formula	space group	case	functional	remark	result
Sc4GaC2Bi	P-6m2	neutral V_Bi, 32-atom cell	HSE06 hybrid DFT	-	average DOS within approximately ±0.4 eV of the Fermi level 0.272 states/eV per atom
MgV2Ga4	I4/mmm	Zr substituting for V, 1 in 8	DFT (PBEsol)	doubtful: the cells may be in different spin or electronic states, so their differences needn't come from the stated change	average DOS within approximately ±0.4 eV of the Fermi level 0.531 states/eV per atom
Al3MgSr	I-4m2	neutral V_Al (4-fold site), 45-atom cell	HSE06 hybrid DFT	-	average DOS within approximately ±0.4 eV of the Fermi level 0.286 states/eV per atom
InPt2Ca2	C2/c	Ni_Pt, 25% Ni	r2SCAN meta-GGA	-	average DOS within approximately ±0.4 eV of the Fermi level 0.400 states/eV per atom
Sn4Ge11Si	P3m1	neutral V_Ge (site 9 of 11), 48-atom cell	HSE03	doubtful: a label or description may not fit the structure that was computed	average DOS within approximately ±0.4 eV of the Fermi level 0.140 states/eV per atom
Cd5Mg3Si4	P-43m	-	HSE06 hybrid DFT	-	average DOS within approximately ±0.4 eV of the Fermi level 0.093 states/eV per atom
Al6NAsSb4	C2	-	DFT (PBEsol)	-	average DOS within approximately ±0.4 eV of the Fermi level 0.186 states/eV per atom
GaV2C	P63/mmc	Fe_V, 25% Fe	r2SCAN+rVV10	-	average DOS within approximately ±0.4 eV of the Fermi level 0.484 states/eV per atom; spin polarization near EF -25.02 %; cell spin magnetic moment 1.833 μB; maximum site-projected spin moment 1.987 μB